| formula | symmetry | case | functional | remark | result |
|---|---|---|---|---|---|
| α-quartz silica | No. 154 | Si-site Pd, charge-state-specific ground-state geometry | DFT-HSE06 | the spin is unsure; the supercell may bias an open shell's anisotropy; not checked against measurements | Fermi level above E_V at which the stable charge state changes between +1 and 0, for a hydrostatic volume change of -1.5% 0.861 eV; Fermi level above E_V at which the stable charge state changes between +1 and 0, for a hydrostatic volume change of +1.5% 0.808 eV; defect level E(+1/0) − E_v, (001) biaxial strain of -2% 0.909 eV; defect level E(+1/0) − E_v, (001) biaxial strain of +2% 0.746 eV; defect level E(+1/0) − E_v in the most stable orientation, uniaxially stressed along [100] to -1% strain 0.848 eV; defect level E(+1/0) − E_v in the most stable orientation, uniaxially stressed along [100] to +1% strain 0.796 eV |
| HfO2 | Pca21 | vacancy of Hf, in its lowest form at each charge | DFT-HSE06 | a doubtful state; not checked against measurements | Fermi level above E_V at which the stable charge state changes between -2 and -4, for a hydrostatic volume change of -1.5% 2.075 eV; Fermi level above E_V at which the stable charge state changes between -2 and -4, for a hydrostatic volume change of +1.5% 1.964 eV; defect level E(-2/-4) − E_v, (001) biaxial strain of -2% 2.172 eV; defect level E(-2/-4) − E_v, (001) biaxial strain of +2% 1.861 eV; CTL (-2/-4) referenced to the valence band edge at -1% strain, uniaxial loading along [100] 2.047 eV; CTL (-2/-4) referenced to the valence band edge at +1% strain, uniaxial loading along [100] 1.987 eV |
| ZB gallium arsenide | - | Ga-site Ti, charge-state-specific ground-state geometry | DFT-HSE06 | - | Fermi level above E_V at which the stable charge state changes between 0 and -1, for a hydrostatic volume change of -1.5% 1.167 eV; Fermi level above E_V at which the stable charge state changes between 0 and -1, for a hydrostatic volume change of +1.5% 1.139 eV; charge transition level ε(0/-1) relative to the VBM at -2% biaxial strain in the (001) plane, most favorable defect orientation 1.133 eV; defect level E(0/-1) − E_v in the most stable orientation, uniaxially stressed along [110] to -1% strain 1.110 eV; defect level E(0/-1) − E_v in the most stable orientation, uniaxially stressed along [110] to +1% strain 1.119 eV |
| diamond (carbon) | - | Ti at a substitutional site, charge-state-specific ground-state geometry | DFT-HSE06 | - | Fermi level above E_V at which the stable charge state changes between 0 and -1, for a hydrostatic volume change of -1.5% 4.257 eV; Fermi level above E_V at which the stable charge state changes between 0 and -1, for a hydrostatic volume change of +1.5% 4.139 eV; charge transition level ε(0/-1) relative to the VBM at -2% biaxial strain in the (001) plane, most favorable defect orientation 4.029 eV; charge transition level ε(0/-1) relative to the VBM at +2% biaxial strain in the (001) plane, most favorable defect orientation 3.699 eV; defect level E(0/-1) − E_v in the most stable orientation, uniaxially stressed along [110] to -1% strain 4.238 eV; defect level E(0/-1) − E_v in the most stable orientation, uniaxially stressed along [110] to +1% strain 4.177 eV |
| anatase titanium dioxide | No. 141 | N–N defect pair (N_O–N_O), charge-state-specific ground-state geometry | DFT-HSE06 | its two charges lie on unlike sites or axes; not checked against measurements | Fermi level above E_V at which the stable charge state changes between +4 and +2, for a hydrostatic volume change of -1.5% 2.439 eV; defect level E(+4/+2) − E_v, (001) biaxial strain of -2% 2.419 eV; defect level E(+4/+2) − E_v in the most stable orientation, uniaxially stressed along [100] to -1% strain 2.443 eV |
| silicon-I | - | Ta at a substitutional site, charge-state-specific ground-state geometry | DFT-HSE06 | - | Fermi level above E_V at which the stable charge state changes between +1 and 0, for a hydrostatic volume change of -1.5% 0.456 eV; Fermi level above E_V at which the stable charge state changes between +1 and 0, for a hydrostatic volume change of +1.5% 0.281 eV; charge transition level ε(+1/0) relative to the VBM at -2% biaxial strain in the (001) plane, most favorable defect orientation 0.350 eV; charge transition level ε(+1/0) relative to the VBM at +2% biaxial strain in the (001) plane, most favorable defect orientation 0.012 eV; defect level E(+1/0) − E_v in the most stable orientation, uniaxially stressed along [110] to -1% strain 0.367 eV; defect level E(+1/0) − E_v in the most stable orientation, uniaxially stressed along [110] to +1% strain 0.338 eV |
| HZO | No. 7 | O-site vacancy, ordered phase of the alloy, minimum-energy defect configuration at each q | DFT-HSE06 | the supercell may bias an open shell's anisotropy; its two charges lie on unlike sites or axes; not checked against measurements | Fermi level above E_V at which the stable charge state changes between +2 and +1, for a hydrostatic volume change of -1.5% 3.686 eV; Fermi level above E_V at which the stable charge state changes between +2 and +1, for a hydrostatic volume change of +1.5% 3.771 eV; defect level E(+2/+1) − E_v, (001) biaxial strain of -2% 3.682 eV; defect level E(+2/+1) − E_v, (001) biaxial strain of +2% 3.778 eV; CTL (+2/+1) referenced to the valence band edge at -1% strain, uniaxial loading along [100] 3.717 eV; CTL (+2/+1) referenced to the valence band edge at +1% strain, uniaxial loading along [100] 3.742 eV |
| θ-alumina | - | O-site vacancy, charge-state-specific ground-state geometry | DFT-HSE06 | the supercell may bias an open shell's anisotropy; not checked against measurements | Fermi level above E_V at which the stable charge state changes between 0 and -1, for a hydrostatic volume change of -1.5% 6.574 eV; Fermi level above E_V at which the stable charge state changes between 0 and -1, for a hydrostatic volume change of +1.5% 6.463 eV; defect level E(0/-1) − E_v, (001) biaxial strain of -2% 6.577 eV; CTL (0/-1) referenced to the valence band edge at -1% strain, uniaxial loading along [100] 6.521 eV; CTL (0/-1) referenced to the valence band edge at +1% strain, uniaxial loading along [100] 6.519 eV |
| zircon-type ZrSiO4 | - | Si-site vacancy, charge-state-specific ground-state geometry | DFT-HSE06 | a doubtful state; the supercell may bias an open shell's anisotropy; not checked against measurements | Fermi level above E_V at which the stable charge state changes between -1 and -4, for a hydrostatic volume change of -1.5% 3.043 eV; Fermi level above E_V at which the stable charge state changes between -1 and -4, for a hydrostatic volume change of +1.5% 2.897 eV; defect level E(-1/-4) − E_v, (001) biaxial strain of -2% 3.018 eV; defect level E(-1/-4) − E_v, (001) biaxial strain of +2% 2.915 eV; defect level E(-1/-4) − E_v in the most stable orientation, uniaxially stressed along [100] to -1% strain 2.983 eV; defect level E(-1/-4) − E_v in the most stable orientation, uniaxially stressed along [100] to +1% strain 2.961 eV |
| wurtzite aluminum nitride | - | N-site P, charge-state-specific ground-state geometry | DFT-HSE06 | not checked against measurements | Fermi level above E_V at which the stable charge state changes between +2 and +1, for a hydrostatic volume change of -1.5% 0.604 eV; Fermi level above E_V at which the stable charge state changes between +2 and +1, for a hydrostatic volume change of +1.5% 0.586 eV; defect level E(+2/+1) − E_v, (001) biaxial strain of -2% 0.784 eV; defect level E(+2/+1) − E_v, (001) biaxial strain of +2% 0.431 eV; defect level E(+2/+1) − E_v in the most stable orientation, uniaxially stressed along [100] to -1% strain 0.646 eV; defect level E(+2/+1) − E_v in the most stable orientation, uniaxially stressed along [100] to +1% strain 0.592 eV |
| zinc-blende indium phosphide | - | P-site vacancy, charge-state-specific ground-state geometry | DFT-HSE06 | - | Fermi level above E_V at which the stable charge state changes between +1 and -1, for a hydrostatic volume change of -1.5% 1.005 eV; Fermi level above E_V at which the stable charge state changes between +1 and -1, for a hydrostatic volume change of +1.5% 1.116 eV; charge transition level ε(+1/-1) relative to the VBM at -2% biaxial strain in the (001) plane, most favorable defect orientation 0.784 eV; charge transition level ε(+1/-1) relative to the VBM at +2% biaxial strain in the (001) plane, most favorable defect orientation 0.949 eV; defect level E(+1/-1) − E_v in the most stable orientation, uniaxially stressed along [110] to -1% strain 0.980 eV; defect level E(+1/-1) − E_v in the most stable orientation, uniaxially stressed along [110] to +1% strain 1.038 eV |
| monoclinic zirconia | No. 14 | O-site N, charge-state-specific ground-state geometry | DFT-HSE06 | the supercell may bias an open shell's anisotropy; not checked against measurements | Fermi level above E_V at which the stable charge state changes between +4 and +2, for a hydrostatic volume change of -1.5% 1.460 eV; Fermi level above E_V at which the stable charge state changes between +4 and +2, for a hydrostatic volume change of +1.5% 1.573 eV; defect level E(+4/+2) − E_v, (001) biaxial strain of -2% 1.618 eV; defect level E(+4/+2) − E_v, (001) biaxial strain of +2% 1.521 eV; CTL (+4/+2) referenced to the valence band edge at -1% strain, uniaxial loading along [100] 1.509 eV; CTL (+4/+2) referenced to the valence band edge at +1% strain, uniaxial loading along [100] 1.517 eV |